[PBEsol+DMFT] PdNi2In (P4/mmm): max. long-lived d moment (PM state) = 0.312 μ_B, max. d-shell μ_inst = 1.008 μ_B, mass enhancement m*/m = 2.216
[PBEsol+DMFT] infinite-layer CuO2Sr (P4/mmm, tetragonal): max. long-lived d moment (PM state) = 0.152 μ_B, max. d-shell μ_inst = 0.748 μ_B, mass enhancement m*/m = 1.566
[PBEsol+DMFT] SrMoPO2 (P4/mmm): max. long-lived d moment (PM state) = 0.189 μ_B, max. d-shell μ_inst = 1.722 μ_B, mass enhancement m*/m = 1.151
[PBEsol+DMFT] Pt4CoAl5 (P4/mmm), +3% shear strain between [001] and [100]: max. long-lived d moment (PM state) = 0.392 μ_B, max. d-shell μ_inst = 1.350 μ_B, mass enhancement m*/m = 1.303
[PBEsol+DMFT] FeV2Si2 (P4/mbm): max. long-lived d moment (PM state) = 1.267 μ_B, max. d-shell μ_inst = 2.016 μ_B
[PBEsol+DMFT] AlFeMnRu (F-43m, cubic) (remark: not the ground state): max. long-lived d moment (PM state) = 2.589 μ_B, max. d-shell μ_inst = 2.980 μ_B
[PBEsol+DMFT] AuBa2CoN2 (Pmmm, orthorhombic), same cell size and shape as Ba2CoCuN2: max. long-lived d moment (PM state) = 1.811 μ_B, max. d-shell μ_inst = 2.061 μ_B
[PBEsol+DMFT] Co4HfSc3 (Pmmm, orthorhombic): max. long-lived d moment (PM state) = 0.272 μ_B, max. d-shell μ_inst = 1.426 μ_B, mass enhancement m*/m = 1.513
[PBEsol+DMFT] La2Ru2SiSn (P4mm, tetragonal): max. long-lived d moment (PM state) = 0.043 μ_B, max. d-shell μ_inst = 1.463 μ_B, mass enhancement m*/m = 1.054
[PBEsol+DMFT] B2CaFe2 (I4/mmm, tetragonal), pressure: 2 GPa: max. long-lived d moment (PM state) = 0.509 μ_B, max. d-shell μ_inst = 1.733 μ_B, mass enhancement m*/m = 1.749
[PBEsol+DMFT] Co4FeGa3 (R-3m, rhombohedral): max. long-lived d moment (PM state) = 2.557 μ_B, max. d-shell μ_inst = 2.764 μ_B
[PBEsol+DMFT] CoGaNiTa (F-43m, cubic): max. long-lived d moment (PM state) = 0.352 μ_B, max. d-shell μ_inst = 1.442 μ_B, mass enhancement m*/m = 1.403
[PBEsol+DMFT] CaIn4V2 (I4/mmm, tetragonal) (remark: not the ground state): max. long-lived d moment (PM state) = 2.265 μ_B, max. d-shell μ_inst = 2.832 μ_B
[PBEsol+DMFT] S3SeVZr (Pm, monoclinic), under uniaxial strain of -0.75% in the [010] direction: max. long-lived d moment (PM state) = 0.952 μ_B, max. d-shell μ_inst = 1.940 μ_B, mass enhancement m*/m = 1.790
[PBEsol+DMFT] O6S2Ti (P-3m1, trigonal): max. long-lived d moment (PM state) = 0.000 μ_B, max. d-shell μ_inst = 1.190 μ_B
[PBEsol+DMFT] Ni4PdPt2 (C2/m, monoclinic): max. long-lived d moment (PM state) = 0.403 μ_B, max. d-shell μ_inst = 1.056 μ_B, mass enhancement m*/m = 2.012